Ge1 O7 Si1 Y2 in Cm, uniaxially strained by +2% along [001] by WC (remark: doubtful) => direction-averaged hole mass m_h (harmonic mean) 3.403 m_0
TaN in P63/mmc by PBEsol => density of states N(E) averaged over approximately E_F ± 0.2 eV 0.252 states/eV per atom